HISS gives an O vacancy near the amorphous SiO2/β-Ga2O3(010) interface (4.3 Å deep in the a-SiO2 layer measured from interface 1, bonded to 2 Si) (remark: one site in one model; a nearby site is lower; a lower state of another sort isn't counted; not converged with the cell's size; the same calculation in HSE06 missed its lab check) a Fermi-level position of the +2/0 charge-state crossover above the β-Ga2O3 VBM of 2.95 eV. TASK gives Ti on Ga's site with added H near the interface of amorphous Al2O3 on β-Ga2O3(-201) (2.3 Å from interface 1 on the β-Ga2O3 side) (remark: one site in one model; a metastable level in HSE06; its depth differs with its charge; not checked against measurements) a Fermi-level position of the +1/0 charge-state crossover above the β-Ga2O3 VBM of 3.83 eV and a Fermi-level position of the 0/-1 charge-state crossover above the β-Ga2O3 VBM of 3.80 eV.